Computed values

Compound, Symmetry, Functional, Computed band gap [eV]
HfTi2AlC4, Pmmm, GGA-PBEsol, 0.0